DFT results

O6 Si2 Ti1 (space group C2) by HSE06 → computed E_gap 5.91 eV
TeSe3 (space group P3121) by PBE+D3(BJ) → bulk modulus 29 GPa
Co4 Hf1 Si4 Zr1 (space group Cmmm) by MS2 → density of states within about 0.4 eV of the Fermi energy 0.440 states/eV per atom
Al1 B1 N2 (010) (space group Cm), thickness t = 6.8 Å by SevenNet-0 (machine-learned potential) → surface formation energy 1.39 J/m^2
Ni3 Ru1 Si8 (space group Pm3̄m) by r2SCAN (remark: doubtful) → density of states within about 0.4 eV of the Fermi energy 0.208 states/eV per atom
Ge2 Si1 Sn1 (space group P3m1), neutral Ge antisite on the Sn site (GeSn) (next to 4 Ge), 32 atoms per supercell, pure elements as reference by PBE → ΔE_f -0.18 eV
As1 P1 Ta2 (100) (space group Imm2), thickness t = 5.0 Å by PBE → work function Φ 4.77 eV
As3 Bi1 Sb4 Se6 Te6 (space group Pm) by PBE+D3(BJ) → mass density 6.548 g/cm3, average nearest-neighbor distance 2.850 Å, unit-cell edge length a 7.050 Å, cell length b 4.074 Å, c lattice constant 19.22 Å, interaxial angle β in the conventional cell 97.12 °